- HfTi3N [Pm-3m]: r2SCAN enthalpy of formation -0.76 eV per atom
- LuYO3 [P63/mmc]: r2SCAN enthalpy of formation -3.79 eV per atom
- PdO2 [Pnnm]: r2SCAN enthalpy of formation -0.45 eV per atom
- Be5Zn7AsP7 [P-4m2]: r2SCAN enthalpy of formation -0.25 eV per atom
- Th3SnO4 [P4/mmm]: PBEsol enthalpy of formation -3.10 eV per atom
- AgTi2NbTe6 [C2/m]: r2SCAN enthalpy of formation -0.59 eV per atom
- Sr3Mo4O12 [Im-3m]: r2SCAN enthalpy of formation -2.58 eV per atom
- NaBeAs [P63/mmc]: r2SCAN enthalpy of formation -0.53 eV per atom